{"compound": "Lu₂S₂Te", "space_group": "No. 71", "system": "P substitutional on S, 1 in 10", "method": "DFT-PBEsol", "remark": "doubtful: the moment doesn't fit the electron count, so bands are partly filled on this k-mesh", "net spin moment of the cell [μB]": 0.878, "largest spin moment on one atom [μB]": 0.245}
{"compound": "Ba₂LaTaO₆", "space_group": "No. 148", "system": "Mn substitutional on Ta, 1 in 4", "method": "WC", "net spin moment of the cell [μB]": 2.001, "largest spin moment on one atom [μB]": 2.111}
{"compound": "Mg₃BN₃", "space_group": "No. 123", "system": "Mn substitutional on Mg (5-fold site), 1 in 24", "method": "DFT-PBEsol", "net spin moment of the cell [μB]": 5, "largest spin moment on one atom [μB]": 3.649}
{"compound": "TiSi₃O₈", "space_group": "No. 10", "system": "N substitutional on O (site 4 of 4), 12.5% N", "method": "DFT-r2SCAN", "net spin moment of the cell [μB]": 1}